According to PBEsol on HSE06 geometries, a H interstitial paired with C at the N position in c-BN (charge -1, spin 1/2, about Cs symmetry, nucleus: N with 1 H at 1.04 Å and 3 B at 1.53 Å, 2.38 Å from the atom with the most spin) (remark: this charge is never the stable one) has an isotropic ¹⁴N hyperfine coupling a of 32.8 MHz, an axial ¹⁴N hyperfine coupling b (A∥ = a + 2b) of 2.41 MHz and a net spin on the atom (in its Voronoi cell) of 0.042 electrons.
At the PBEsol on HSE06 geometries level, Mg at the Si position paired with Al at the Si position in β-N4Si3 in P6_3/m, hexagonal (charge 0, spin 1/2, about C1 symmetry, nucleus: N with 3 Si at 1.72 to 1.73 Å, 2.74 Å from the atom with the most spin) shows an isotropic ¹⁴N hyperfine coupling a of 0.55 MHz, an axial ¹⁴N hyperfine coupling b (A∥ = a + 2b) of 1.76 MHz, a quadrupole coupling eQVzz/h of ¹⁴N of -1.98 MHz and a net spin on the atom (in its Voronoi cell) of 0.033 electrons.
According to DD-PBE0 on HSE06 geometries, Ca on Al's site next to O on N's site in wurtzite AlN in P63mc (charge +1, spin 1/2, about C1 symmetry, nucleus: N with 3 Al at 1.90 to 1.94 Å and 1 Ca at 2.22 Å, with the most spin) has an isotropic ¹⁴N hyperfine coupling a of 22.7 MHz, an axial ¹⁴N hyperfine coupling b (A∥ = a + 2b) of 35.7 MHz, a quadrupole coupling eQVzz/h of ¹⁴N of 5.23 MHz and a net spin on the atom (in its Voronoi cell) of 0.753 electrons.
At the PBEsol on HSE06 geometries level, Zn at the Ga position paired with Al at the Ga position in GaN (charge 0, spin 1/2, about C1 symmetry, nucleus: N with 3 Ga at 1.91 to 1.95 Å and 1 Zn at 1.98 Å, 3.34 Å from the atom with the most spin) shows an isotropic ¹⁴N hyperfine coupling a of 1.09 MHz, an axial ¹⁴N hyperfine coupling b (A∥ = a + 2b) of 2.37 MHz and a net spin on the atom (in its Voronoi cell) of 0.046 electrons.
At the HSE level, N at the O position paired with N at the O position in hexagonal GeO2 (charge +1, spin 1/2, about C1 symmetry, nucleus: N with 1 N at 1.35 Å and 2 Ge at 1.92 to 1.96 Å, part of the defect, 1.35 Å from the atom with the most spin) shows an isotropic ¹⁴N hyperfine coupling a of 25.8 MHz, an axial ¹⁴N hyperfine coupling b (A∥ = a + 2b) of 24.0 MHz, a quadrupole coupling eQVzz/h of ¹⁴N of 3.36 MHz, a field-gradient asymmetry η of 0.62, a net spin on the atom (in its Voronoi cell) of 0.450 electrons and a net s spin on the atom (in its PAW sphere) of 0.014 electrons.
According to DD-PBE0 on HSE06 geometries, a N interstitial paired with Ti at the Hf position in monoclinic HfO2 (charge 0, spin 1/2, about C1 symmetry, nucleus: N with 1 O at 1.32 Å, 1 Ti at 2.04 Å and 2 Hf at 2.24 to 2.45 Å, part of the defect and with the most spin) (remark: this charge is never the stable one) has an isotropic ¹⁴N hyperfine coupling a of 16.3 MHz, an axial ¹⁴N hyperfine coupling b (A∥ = a + 2b) of 28.7 MHz, a quadrupole coupling eQVzz/h of ¹⁴N of -4.22 MHz and a net spin on the atom (in its Voronoi cell) of 0.553 electrons.
At the PBEsol on HSE06 geometries level, N at the O position paired with Ag at the Zn position in OZn (charge +2, spin 1, about Cs symmetry, nucleus: N with 1 O at 1.26 Å, 1 Zn at 2.05 Å and 1 Ag at 2.13 Å, part of the defect and with the most spin) shows an isotropic ¹⁴N hyperfine coupling a of 12.5 MHz, an axial ¹⁴N hyperfine coupling b (A∥ = a + 2b) of -13.2 MHz, a quadrupole coupling eQVzz/h of ¹⁴N of 2.12 MHz and a net spin on the atom (in its Voronoi cell) of 0.933 electrons.
At the HSE level, N at the O position paired with Ga at the Zr position in m-O2Zr (charge -1, spin 1/2, on the O site with 3 Zr at a mean 2.09 Å, about C1 symmetry, nucleus: N with 1 Ga at 1.98 Å and 2 Zr at 2.20 to 2.21 Å, part of the defect and with the most spin) (remark: this charge is never the stable one) shows an isotropic ¹⁴N hyperfine coupling a of 22.1 MHz, an axial ¹⁴N hyperfine coupling b (A∥ = a + 2b) of 38.0 MHz, a quadrupole coupling eQVzz/h of ¹⁴N of 5.75 MHz, a field-gradient asymmetry η of 0.50, a net spin on the atom (in its Voronoi cell) of 0.894 electrons and a net s spin on the atom (in its PAW sphere) of 0.019 electrons.
At the PBEsol on HSE06 geometries level, a Na interstitial paired with N at the O position in low quartz (O2Si) (charge -1, spin 1/2, about C1 symmetry, nucleus: N with 2 Si at 1.62 to 1.63 Å and 1 Na at 2.28 Å, part of the defect, 4.49 Å from the atom with the most spin) (remark: this charge is never the stable one) shows an isotropic ¹⁴N hyperfine coupling a of 1.58 MHz, an axial ¹⁴N hyperfine coupling b (A∥ = a + 2b) of 0.21 MHz, a quadrupole coupling eQVzz/h of ¹⁴N of 1.18 MHz and a net spin on the atom (in its Voronoi cell) of 0.004 electrons.